{"formula": "Sr3ZrTi2O9", "sg": "#65", "case": "under 6 GPa", "xc": "PBEsol", "mean electron mass [m_e]": 0.58}
{"formula": "Sc5Ag4Tl", "sg": "#123", "xc": "PET-OMat-S (machine-learned potential)", "volume [Å³/atom]": 21.0}